Compound & Symmetry & System & Theory & Remark & Result \\
\hline
alpha-Al$_{2}$O$_{3}$ & - & Al-site Mg paired with O-site N, charge +1, spin 1/2, about C1 symmetry, nucleus: N with 1 O at 1.42 Å, 2 Al at 1.93 to 2.06 Å and 1 Mg at 2.15 Å, part of the defect and with the most spin & HSE06 hybrid DFT & - & ¹⁴N isotropic hyperfine coupling constant 31.3 MHz; ¹⁴N dipolar HFCC A$_{dip}$ (A∥ = A$_{iso}$ + 2A_dip) 39.6 MHz; ¹⁴N NQCC -7.55 MHz; η$_{Q}$ 0.52; spin density integrated over the atom's Voronoi cell 0.740 electrons; local s-channel spin population (PAW-sphere projection) 0.021 electrons \\
a-InGaZnO$_{4}$ (6.9 OH/nm²) & - & C atom (in C6H16HfN2; bonded to 3 H and C; 2.7 Å above the adsorbate-free surface's top heavy atom) of the adsorbed product of the step O-H* + O-Hf(NEtMe)3* → (O)2Hf(NEtMe)2* + HNEtMe (earlier: Hf(NEtMe)4 binds at O-H and loses NEtMe as HNEtMe), coverage 0.86 × 10¹⁴ cm⁻² & HSE06 ΔSCF on r2SCAN+rVV10 geometries & not checked against measurements; one small patch, and a learned potential made the glass; the surface is metastable, as it has a lower form; the product may have lower forms & C 1s photoelectron peak shift on the binding-energy scale, taking C bonded to 3 H and one C in vapor-phase TEMAH as zero 0.32 eV \\
alpha-quartz SiO$_{2}$ & - & Si-site Ge paired with Si-site Mg, charge -1, spin 1/2, about C1 symmetry, nucleus: Si with 4 O at 1.61 to 1.62 Å, 5.78 Å from the atom with the most spin & PBEsol on HSE06 geometries & HSE06, which gave the structure, may spread the hole too far & spin density integrated over the atom's Voronoi cell 0.000 electrons \\
Ta4N5 & I4/m & dissolved Cd, rich limits set by the pure elements or spontaneous vacancies, ignoring other compounds & r2SCAN meta-GGA & not checked against measurements; this route is in doubt & activation energy for interstitial diffusion at equilibrium under Ta-rich conditions, referenced to the most stable site 4.66 eV; activation energy for interstitial diffusion at equilibrium under N-rich conditions, referenced to the most stable site 5.63 eV \\
missing Ge atom close to the SiO$_{2}$/Ge(001) heterointerface & - & 2.0 Å on the Ge side of interface 1, site bonded to 4 Ge atoms & HSE06 hybrid DFT & one site in one model; not converged with the cell's size; this method missed its lab check & effective correlation energy U_eff at charge state -1 -0.05 eV; effective correlation energy U_eff at charge state -2 0.94 eV; effective correlation energy U_eff at charge state -3 0.12 eV \\
Ge & - & substitutional Bi paired with substitutional Si, at the measured lattice, charge +1, atom: Si with 3 Ge at 2.39 Å and 1 Bi at 2.64 Å, part of the defect & r2SCAN meta-GGA & - & ground-state q$_{Bader}$(Si) 0.28 e \\
the reaction HCOOH* → COOH* + H* on Mo(321) precovered with 6.3 Br per nm² & - & 1.11 nm² cell & optB88-vdW//rev-vdW-DF2 & not checked against measurements & reaction energy relative to isolated adsorbed species, without coadsorbate interactions -0.55 eV \\
SnO2 (P42/mnm) with I on 2.08% of the O sites (1.1×10²¹ cm⁻³) & - & periodic array of neutral dopants, at the undoped r2SCAN lattice, site symmetry m, no spin-orbit coupling & r2SCAN meta-GGA & not checked against measurements; another form is close in energy, and other methods may prefer it & free-electron density normalized to the dopant density (n/N$_{dop}$) 1 \\
pristine m-HfO$_{2}$($\bar{1}$11) surface & - & band of the rock of CH3 bonded to Si (the highest in wavenumber of 3 such; 3 modes per cell) at the reacting site after the step SiMe3Cl → SiMe3* + Cl*, computational cell 1.3 nm² in area & r2SCAN+rVV10 & such values missed their lab check in r2SCAN+rVV10; the product may have lower forms & intensity-weighted mean harmonic frequency 855 cm^-1; harmonic freq. (deuterated, H → D) 735 cm^-1 \\
CH$_{2}$CH$_{2}$CH$_{2}$CHCH ring adsorbed on Hf/N-terminated HfN(100) & - & - & detailed balance with unit sticking on optB88-vdW//rev-vdW-DF2 & the same calculation in rev-vdW-DF2 missed its lab check on binding energies & common logarithm of the desorption rate coefficient k$_{des}$ in s⁻¹ at 200 °C 3.5; common logarithm of the desorption rate coefficient k$_{des}$ in s⁻¹ at 300 °C 6.0; common logarithm of the desorption rate coefficient k$_{des}$ in s⁻¹ at 400 °C 7.7 \\
amorphous In-Ga-Zn-O (In:Ga:Zn = 10:1:1) & - & In atom (bonded to 5 O; 3.51 Å from the defect) at an O vacancy holding one H (charge -1; as H on metal; the missing O was bonded to 4 In; nearest metals In at 1.7 Å, In at 1.9 Å, In at 2.6 Å, In at 2.6 Å and In at 4.0 Å) & r2SCAN meta-GGA & not checked against measurements; a learned potential made the glass; it may ionize in a larger cell; metals trap two of the electrons, and in HSE06 such forms are almost never as stable as charge +1; without the cell's charged background, about 0.2 eV higher per unit of positive charge; with the core hole its sign may differ & In 1s binding energy shift without final-state effects, relative to the In average in the defect-free film -0.23 eV; initial-state ΔBE(In 1s) vs. the same atom without the defect -0.05 eV \\
protolysis Si(CH$_{3}$)$_{3}$(N(CH$_{3}$)$_{2}$) + PH$_{3}$ → CH$_{3}$Si(CH$_{3}$)$_{2}$PH$_{2}$ + HN(CH$_{3}$)$_{2}$ (gas phase) & - & - & r2SCAN-D4//ωB97X-D3(BJ) & - & enthalpy change from reactants to products at 298 K 32.6 kJ/mol \\
gaseous MnCp(CO)(OH2) & - & name: aqua(carbonyl)(cyclopentadienyl)manganese & ωB97M-V without VV10//ωB97X-D3(BJ) & not checked against measurements; a ground state's spin is unsure & mean static electronic polarizability ⟨α⟩ 17.4 Å3 \\
amorphous In-Zn oxide (In:Zn = 1:2) & - & Zn atom (bonded to 4 O; 2.35 Å from the defect) at an O vacancy holding two H (charge +2; as one H on metal and a hydroxyl; the missing O was bonded to 1 In and 3 Zn; nearest metals Zn at 1.9 Å, Zn at 2.0 Å, In at 2.2 Å, Zn at 2.2 Å and Zn at 2.8 Å) & HSE06 on r2SCAN geometries & such values missed their lab check; a learned potential made the glass & nuclear quadrupole coupling constant C_Q of ⁶⁷Zn 31.3 MHz \\
SiH$_{2}$Cl adsorbate on Si-terminated CoSi$_{2}$(111) bearing 9.9 Cl atoms nm⁻² & - & slab area 1.12 × 10⁻¹⁴ cm² per cell & rev-vdW-DF2 & the surface itself rearranges; the layer has a lower arrangement that the search missed; may include a further rebuilding of the surface & nearest-neighbor distance from adsorbate Si to surface Si 2.43 angstrom; longest intra-adsorbate Si-H bond length 1.49 angstrom; length of the Si–Cl bond in the adsorbed state 2.08 angstrom \\
SrF2(111) & - & ligand transfer F* + Hacac → acac* + HF, which hands acac to a top Sr atom (originally bonded to 7 F), 1.29 nm² cell & r2SCAN+rVV10 & the saddle may be that of another motion & zero-point energy correction to the activation barrier, relative to the adsorbed state -0.08 eV; ΔZPE of the transition state relative to the separated reactants -0.03 eV \\